First-principles data

1. CaMn4Ge6 (space group I-42m): HSE06 hybrid DFT magnetic moment 0.9 μB/atom
2. Zr4S7Se, substitutional Cl on the S site (site 3 of 3) in a sheet, sublattice concentration 1/21: DFT (PBEsol) (remark: doubtful) WF 5.2 eV
3. Rb5CuBi2 (space group R-3m): DFT (PBEsol) (remark: doubtful: the gap is so narrow that the bands may be inverted) effective mass of electrons 0.12 mₑ
4. PtNi6Zn2 (space group C2/m), (100)-oriented surface, d_slab = 7.6 Å: r2SCAN meta-GGA WF 4.3 eV
5. Ga4Al2P3Sb3 (space group Cm), substitutional Si on the Al site (next to 4 Sb), 16.7% Si doping: MVS calculated maximum gap around the Fermi energy 1.297 eV, calculated ε(lowest unoccupied) − ε(highest occupied) 0.000 eV
6. Hf3S3Se2Te (space group P3m1), P substituting for Te, 1 in 4: rVV10 near-Fermi-level density of states (DOS, window half-width ≈ 0.4 eV) 0.149 states/eV per atom
7. Pt2PdB (space group Cmcm): r2SCAN+SOC near-Fermi-level density of states (DOS, window half-width ≈ 0.2 eV) 0.437 states/eV per atom
8. BiSbP2Te6 (space group Cm): optB88-vdW (remark: doubtful: it includes the strain energy of another functional's geometry) energy of mixing ΔE_mix (reference states: SbPTe3 and BiPTe3, both in space group C2/m) 0.355 meV atom⁻¹
9. Y4GeBiTe2 (space group P2/m): HSE06 hybrid DFT near-Fermi-level density of states (DOS, window half-width ≈ 0.4 eV) 0.255 states/eV per atom, shear modulus (VRH average) 39.54 GPa, VRH Young's modulus 97.99 GPa, ν_H 0.239, longitudinal wave velocity of the polycrystalline aggregate 4.243 km s⁻¹, transverse elastic wave velocity in the polycrystal 2.484 km s⁻¹
10. NiSeS (space group P213), (001)-oriented surface, d_slab = 5.7 Å: HSE06 hybrid DFT (remark: doubtful) conduction band minimum below the vacuum level 4.7 eV
11. B2 TiRu: EV93 near-Fermi-level density of states (DOS, window half-width ≈ 0.4 eV) 0.282 states/eV per atom
12. K2PbSeTe (space group P21/m), (010)-oriented surface, d_slab = 9.0 Å: r2SCAN meta-GGA conduction band minimum below the vacuum level 1.8 eV
13. Ba2CdP2 (space group Cmc21), (100) surface, 6.7 Å film: HSE06 hybrid DFT calculated minimum direct band gap 1.351 eV
14. La2RhPdGe4 (space group Amm2), (110)-oriented surface, d_slab = 6.2 Å: optB88-vdW WF 3.9 eV
15. Ti2Nb2CN3 (space group P4mm), neutral Nb vacancy (next to 4 C and 2 N), 32 atoms/cell: SCAN+rVV10 near-Fermi-level density of states (DOS, window half-width ≈ 0.4 eV) 0.410 states/eV per atom
16. PtSi2 (space group Fm-3m): DFT (PBEsol) B_0 167 GPa
17. HfZrCSi (space group P4/mmm), (110)-oriented surface, d_slab = 10.0 Å: MS-B86bl WF 4.4 eV
18. Si11C (space group Pmm2), neutral Si vacancy (site 7 of 7), 48-atom host supercell, Si-rich regime: MS1 (remark: doubtful: it includes the strain energy of another functional's geometry) ΔE_f 1.9 eV
19. RhPd4 (space group R-3m), (10-11)-oriented surface, d_slab = 7.1 Å: DFT (PBEsol) WF 5.1 eV
20. NiAuAgIn2 (space group P3m1), (11-20) surface, 6.6 Å film: HISS calculated E_g 0.0 eV
21. CsLaPbF6 (space group P3), neutral La interstitial, 27 atoms/cell: GAM calculated maximum gap around the Fermi energy 2.922 eV
22. alpha-PbO2, substitutional Ge on the Pb site, sublattice concentration 1/8: M05-2X calculated maximum gap around the Fermi energy 3.539 eV, calculated ε(lowest unoccupied) − ε(highest occupied) 3.539 eV [measured: undoped PbO2 (β, P42/mnm): optical gap = 1.7 eV]
23. Zr3Ti3Sn2Si (space group P-62m), substitutional Mo on the Zr site, sublattice concentration 1/9: r2SCAN+rVV10 near-Fermi-level density of states (DOS, window half-width ≈ 0.4 eV) 0.512 states/eV per atom
24. RhSbS (space group P213), (001) surface, 9.0 Å film: HSE06 hybrid DFT ionization potential 5.2 eV